Computed values

When MgSn3O4 in Cm is calculated with rev-vdW-DF2, the average volume per atom is 15.9 A^3/atom.
We ran DFT (LDA) on CsRb3H2Br2 in I4/mmm and found that its lowest zone-centre optic mode frequency (negative when imaginary) is -41.94 cm-1.
When Cu3GaN in Pm-3m is calculated with DFT-r2SCAN, the N(E) within ~0.2 eV of E_F is 0.362 states/eV per atom.
We ran DFT (LDA) on GeBi3SbS7 in P3m1 and found that its direction-averaged hole mass m_h (harmonic mean) is 0.333 mₑ.